First-principles data

r2SCAN with the gap of HSE06, with independent particles predicts that rutile-type magnesium hydride has a highest principal refractive index at 450 nm of 1.94.